## AgAlMg2S4 (I-42m), (101) face, outermost layer half a plane of Ag, subsurface S, from the bulk band edges
DFT (r2SCAN) results
electron affinity: 3.23 eV

## Ge2HfO7Sr (C2), (100) face, outermost layer GeO, subsurface O, from the bulk band edges
DFT (r2SCAN) results
electron affinity: 3.54 eV

## F2Ge (Pnma), (211) face, outermost layer half a plane of F, subsurface F, half a plane of Ge, half a plane of F and F, from the bulk band edges
r2SCAN+rVV10 results
electron affinity: 3.23 eV

## tetragonal PtS, (101) face, outermost layer S, subsurface 2 Pt, from the bulk band edges
DFT (r2SCAN) results
electron affinity: 5.02 eV

## Cd3S2Se (Fdd2), (010) face, outermost layer Cd2SeS, subsurface Cd, from the bulk band edges
r2SCAN+rVV10 results
electron affinity: 4.90 eV

## Ca3Mn2O6 (I4/mmm), (001) surface, ending in Ca over O, from the bulk band edges
hybrid DFT (HSE06) results
electron affinity: 1.23 eV

## CsN3O4 (Pca21), (010) face, outermost layer Cs, subsurface O, O and N, from the bulk band edges
hybrid DFT (HSE06) results
electron affinity: 2.34 eV

## Al3GaO6 (R-3), (10-14) face, outermost layer 4 O, subsurface GaAl3, from the bulk band edges
DFT (r2SCAN) results
electron affinity: 1.44 eV

## FeO6PdTe (P42nm), (101) face, outermost layer O, subsurface FeO, from the bulk band edges
DFT (r2SCAN) results
electron affinity: 6.11 eV

## CaO5Sr4 (I4/m), (110) face, outermost layer SrO, subsurface SrO and CaO, from the bulk band edges
hybrid DFT (HSE06) results
electron affinity: -0.53 eV

## AlCuSeTe (Cc), (11-1) face, outermost layer Te, subsurface Al, Te and Al, from the bulk band edges
DFT (r2SCAN) results
electron affinity: 3.65 eV

## Ir4Ge5 (P-4c2), (104) surface, ending in Ge over Ge and Ge, from the bulk band edges
DFT (r2SCAN) results
electron affinity: 4.38 eV